r2SCAN with a full core hole predicts that an O atom (neighbours Ga at 1.87 Å (which has 4 O), Zn at 1.96 Å (4 O), Zn at 2.03 Å (4 O), Zn at 2.12 Å (4 O); 2.69 Å from the defect) at an O vacancy (charge +2; the missing O was bonded to 1 Ga and 2 Zn; nearest metals Zn at 2.3 Å, Zn at 2.6 Å, Ga at 2.9 Å, Zn at 3.1 Å and Zn at 3.1 Å) in a-Ga-Zn-O (cation ratio Ga:Zn = 1:2) (1 eV smearing, energy calibration from the experimental ZnO peak position) (remark: not checked against measurements; a learned potential made the glass) has an O K-edge absorption cross section at the 1st of 2 peaks of 1.30 Mb and a peak absorption cross section at the oxygen K edge (2nd peak out of 2) of 0.37 Mb.
r2SCAN with half a core hole predicts that an O atom (neighbours Ga at 1.82 Å (which has 4 O), Ga at 1.83 Å (4 O), Zn at 2.01 Å (5 O)) in a-Ga-Zn-O (cation ratio Ga:Zn = 2:1) (pristine structure from quench run 7, 1 eV line broadening, absolute energy scale set by the measured peak of ZnO) (remark: not checked against measurements; a learned potential made the glass) has an O K-edge absorption cross section at the 1st of 4 peaks of 1.08 Mb, a peak absorption cross section at the oxygen K edge (2nd peak out of 4) of 0.95 Mb, an O K-edge XANES peak cross-section (peak 3 of 4) of 0.92 Mb and a σ_abs at the 4th of 4 O K-edge maxima of 0.51 Mb.
r2SCAN with half a core hole gives an O atom (neighbours Ga at 1.84 Å (which has 4 O), Zn at 1.90 Å (4 O), Zn at 1.98 Å (4 O)) in amorphous Ga-Zn oxide (Ga:Zn = 1:5) (defect-free, quenched sample 2, 1 eV broadening, energy scale calibrated to ZnO's measured peak) (remark: not checked against measurements; a learned potential made the glass) a σ_peak of the O K-edge absorption (single peak) of 1.36 Mb.
LAK with a full core hole on r2SCAN geometries predicts that an O atom (neighbours Ga at 1.87 Å (which has 4 O), In at 2.03 Å (5 O), In at 2.19 Å (5 O); 2.39 Å from the defect) at an O vacancy (charge +2; the missing O was bonded to 1 In and 2 Zn; nearest metals Zn at 2.2 Å, In at 2.4 Å, Zn at 3.0 Å, Ga at 3.1 Å and Ga at 3.2 Å) in amorphous InGaZnO4 with a low mass density of 5.24 g cm⁻³ (1 eV smearing, energy calibration from the experimental ZnO peak position) (remark: not checked against measurements; a learned potential made the glass) has an O K-edge absorption cross section at the 1st of 4 peaks of 0.33 Mb, a peak absorption cross section at the oxygen K edge (2nd peak out of 4) of 0.72 Mb, an O K-edge XANES peak cross-section (peak 3 of 4) of 0.65 Mb and a σ_abs at the 4th of 4 O K-edge maxima of 0.80 Mb.